- amorphous InZnO_x (In/Zn = 1/3), O atom (bonded to 1 In and 3 Zn; 2.31 Å from the defect) at interstitial H (charge +1; as a hydroxyl; nearest metals Zn at 2.4 Å, Zn at 2.4 Å, Zn at 2.5 Å, Zn at 2.9 Å and Zn at 2.9 Å): LAK on r²SCAN geometries (remark: such values missed their lab check; a learned potential made the glass) ¹⁷O quadrupolar coupling constant C_Q 2.60 MHz
- Mo(CO)4 adsorbed on Mo(321): rev-vdW-DF2 shortest bond from adsorbate Mo to surface Mo 2.69 Å, shortest interfacial C–Mo bond, adsorbate C to surface Mo 2.18 Å, shortest interfacial O–Mo bond, adsorbate O to surface Mo 2.12 Å, d_max(Mo-C) within the adsorbate 2.19 Å, d_max(C-O) within the adsorbate 1.41 Å
- substitution step from [WOF(OH)2(H2O)2] + HF to [WOF2(OH)(H2O)2] + H2O in water: PBE0-D3(BJ)/SMD//B3LYP-D4 with 12 explicit outer waters (remark: not checked against measurements, and ωB97M-V/SMD's mean absolute error on binding constants is 1.8 log units) base-10 logarithm of the equilibrium constant at 25 °C 0.3
- 5-layer stack of WS2 in AbA BcB CaC AbA CaC stacking, stacking written from the bottom layer up, anion sites capitalized: r²SCAN+rVV10 (remark: not checked against measurements) CBM at K vs. vacuum (top surface) -4.098 eV, layer 1 contribution to the CBM (layers counted from the bottom) 100 %, layer 2 contribution to the CBM (layers counted from the bottom) 0.00 %, layer 3 contribution to the CBM (layers counted from the bottom) 0.00 %, layer 4 contribution to the CBM (layers counted from the bottom) 0.00 %, layer 5 contribution to the CBM (layers counted from the bottom) 0.00 %
- the reaction AlF* + H* → Al* + HF* on W(110): optB88-vdW//rev-vdW-DF2 (remark: the same calculation in rev-vdW-DF2 missed its lab check) activation barrier with respect to the separately adsorbed reactants 2.54 eV
- bare (0001) face of ruthenium, reaction [C4H8S]H* + RuO4 → [C4H8S]ORuO2(OH)* at a full inhibitor layer of butanethiol (bound by BuSH → C4H9S* + ½ H2; 5.7 per nm²), 1.57 nm² periodic slab, gas held at 10 Pa: transition-state theory on r²SCAN+rVV10 (remark: not checked against measurements; each molecule is taken to wait as the bound ion; the adsorbed precursor is ionized, so this holds only at about one per cell; with estimated vibrations) kB T² d ln k/dT for the reaction from the adsorbed state at 250 °C 1.34 eV, log10 of the prefactor of the reaction from the adsorbed state in s⁻¹ at 250 °C 11.4, log10 of the first-order rate constant for reaction of the adsorbed species, in s⁻¹, at 250 °C -1.5
- w-Al0.75Sc0.25N:Y with Y at 8.33% of cation sites, +1% biaxially strained (0001) film, disorder represented by a single Al32Sc12Y4N48 SQS, concerted polarization flip through the flat-layered hexagonal structure: PBEsol Ps along c (ΔP/2) 99.9 μC/cm²
- low-density amorphous InGaZnO4 (mass density 5.24 g/cm³) containing an O_i defect, mean over sites, EF = E_CBM, vs. ½O2: DD-PBE0 (remark: a learned potential made the glass; not checked against measurements, and a related check on crystals missed) defect formation energy E^f[X^q] for q = 0 0.92 eV, defect formation energy E^f[X^q] for q = -2 -2.21 eV
- clean bixbyite In2O3(111), reaction In* + Hacac(g) → In(acac)* + H* (on O) at a top In atom (originally bonded to 5 O), 1.78 nm² surface cell: ωB97M-V//r²SCAN+rVV10 (remark: not checked against measurements; a state may be metastable) reaction energy of the ligand uptake step -2.38 eV
- α-quartz SiO2, pair made of an interstitial F atom and an interstitial H atom (F_i–H_i), ground-state configuration in each charge state: HSE06 (remark: the pair may not be bound; not checked against measurements) lowest of the three principal elastic dipole components, charge -2, Fermi level pinned to the VBM (positive = lattice dilation) 0.5 eV, middle principal elastic dipole moment at charge -2, Fermi level at VBM (sign convention: positive expands the crystal) 2.0 eV, elastic dipole tensor, max. principal value (q = -2, EF at VBM, > 0 for expansion) 12.2 eV
- silicon nitride wet-etch step in which water, aided by NH3, cleaves the Si-N bond of the model cluster Si(OH)3-NH2 in aqueous solution, 1 M etchant, 3 more waters treated explicitly, associative channel: B3LYP-D4/C-PCM (remark: this method missed its lab check; ωB97M-V's Si-N barriers are far below those from measured etch rates) increase in Gibbs energy at 25 °C across the pair of points setting the barrier in ωB97M-V 41.9 kJ mol⁻¹
- diamond cubic Si, pair made of substitutional Au and an interstitial C atom (Au_Si–C_i), charge 0, spin 3/2, about Cs symmetry, nucleus: Si with 3 Si at 2.34 to 2.35 Å and 1 Au at 2.49 Å, 5.06 Å from the atom with the most spin, mean of 2 alike: PBEsol on HSE06 geometries (remark: a state with opposed spins is lower; the ground state is unsure; not a gapped ground state in this method) Voronoi spin population of the atom 0.203 electrons